Calculated properties

Compound; System; Theory; Remark; Rice-Wang change in the work of separation per solute atom (negative if embrittling) (solute at its most stable site on either fracture surface) [eV]
interstitial F at the Σ9 (221)[1-10] symmetric tilt grain boundary in fluorite CoSi2; one solute atom per 1.27 nm²; RPBE; not checked against measurements; -2.88